Computed values

- SiC(110) (F-43m) on CuCl(110): r2SCAN+rVV10 work per unit area to separate the interface into two free surfaces 1.80 J/m2, minimum interfacial distance 1.94 Å, interface dipole (ID) 0.0657 eV
- R3m MoS2(0001) on Pnma LaGaO3(110): r2SCAN+rVV10 work per unit area to separate the interface into two free surfaces 0.377 J/m2, minimum interfacial distance 3.06 Å, interface dipole (ID) 0.106 eV
- SiO<sub>2</sub>(101) (P4<sub>1</sub>2<sub>1</sub>2) on LaBO<sub>3</sub>(100), lattice match 2: r2SCAN+rVV10 work per unit area to separate the interface into two free surfaces 2.71 J/m2, minimum interfacial distance 1.63 Å, interface dipole (ID) 2.88 eV
- K₂PtCl₄(201) (P4/mmm) grown on Rb₂PtS₂(001) (Immm): r2SCAN+rVV10 work per unit area to separate the interface into two free surfaces 0.419 J/m2, minimum interfacial distance 2.97 Å, interface dipole (ID) 1.66 eV
- P63/mmc Ru(10-10) on P63mc BeO(10-10): r2SCAN+rVV10 (remark: this method failed a lab check: work of separation) work per unit area to separate the interface into two free surfaces 2.02 J/m2
- Co<sub>2</sub>MnSi(110) on CaZrO<sub>3</sub>(100): r2SCAN+rVV10 (remark: this method failed a lab check: work of separation) work per unit area to separate the interface into two free surfaces 1.59 J/m2
- TaO<sub>2</sub>(100) on MgI<sub>2</sub>(01-11), lattice match 3: r2SCAN+rVV10 (remark: this method failed a lab check: work of separation) work per unit area to separate the interface into two free surfaces 0.725 J/m2
- SrMg(110) on ZnGa<sub>2</sub>O<sub>4</sub>(110): r2SCAN+rVV10 (remark: this method failed a lab check: work of separation) work per unit area to separate the interface into two free surfaces 2.63 J/m2
- ZnO(11-20) on GdTaO<sub>4</sub>(001): r2SCAN+rVV10 work per unit area to separate the interface into two free surfaces 2.02 J/m2, minimum interfacial distance 1.93 Å, interface dipole (ID) -0.891 eV
- NaCl(110) on ZnCN<sub>2</sub>(110): r2SCAN+rVV10 work per unit area to separate the interface into two free surfaces 0.434 J/m2, minimum interfacial distance 2.37 Å, interface dipole (ID) -0.710 eV
- Nb(110) on hexagonal Co(0001): r2SCAN+rVV10 work per unit area to separate the interface into two free surfaces 4.62 J/m2, minimum interfacial distance 2.45 Å, Φ(Nb) − Φ(Co) -0.468 eV
- PbI<sub>2</sub>(0001) [4H polytype] on WS<sub>2</sub>(0001): r2SCAN+rVV10 work per unit area to separate the interface into two free surfaces 0.207 J/m2, minimum interfacial distance 3.66 Å, interface dipole (ID) -0.0350 eV
- Fm-3m CaS(100) on P-3m1 CaCd2Sb2(0001): r2SCAN+rVV10 work per unit area to separate the interface into two free surfaces 0.695 J/m2, minimum interfacial distance 2.67 Å, interface dipole (ID) -0.918 eV
- AlPO<sub>4</sub>(0001) on IrF<sub>3</sub>(0001): r2SCAN+rVV10 work per unit area to separate the interface into two free surfaces 2.80 J/m2, minimum interfacial distance 1.76 Å, interface dipole (ID) 0.557 eV
- KBr(110) on HgCdTe<sub>2</sub>(112) [zincblende (110)], lattice match 3: r2SCAN+rVV10 work per unit area to separate the interface into two free surfaces 0.411 J/m2, minimum interfacial distance 2.81 Å, interface dipole (ID) -0.946 eV
- I41/a CaMoO4(001) on C2/c Y2MoO6(010): r2SCAN+rVV10 work per unit area to separate the interface into two free surfaces 1.76 J/m2, minimum interfacial distance 2.31 Å, interface dipole (ID) -0.185 eV